With r²SCAN ΔSCF, we obtain for a Ga atom (neighbours O at 1.88, 1.89, 1.95, 1.99 and 2.09 Å; nearest metal Zn at 3.08 Å; 2.48 Å from the defect) at interstitial H (charge +1; as a hydroxyl; nearest metals Ga at 2.4 Å, Ga at 2.5 Å, Zn at 2.7 Å, Ga at 3.0 Å and Ga at 3.1 Å) in amorphous-phase InGaZnO4 (remark: not checked against measurements; a learned potential made the glass; without the cell's charged background, about 0.2 eV higher per unit of positive charge) a core-level Ga 2p binding-energy shift (relative to its element's mean in the defect-free film) of 0.42 eV.

With transition-state theory on optB88-vdW//r²SCAN+rVV10, we obtain for tetrakis(ethylmethylamido)hafnium adsorbed on methyl-functionalized amorphous SiO2 (model of SiOCH) with 2.8 Si-CH3/nm² and 1.4 OH/nm² (1.45 nm² cell) (remark: not checked against measurements; one patch of a glass that a learned potential made; the slab may have a lower form) a Arrhenius activation energy of molecular desorption (250 °C) of 1.30 eV, a log10 of the rate constant of molecular desorption in s⁻¹ (150 °C) of 4.8, a log10 of the rate constant of molecular desorption in s⁻¹ (250 °C) of 7.8, a log10 of the rate constant of molecular desorption in s⁻¹ (350 °C) of 9.8 and a log10 of the rate constant of molecular desorption in s⁻¹ (450 °C) of 11.3.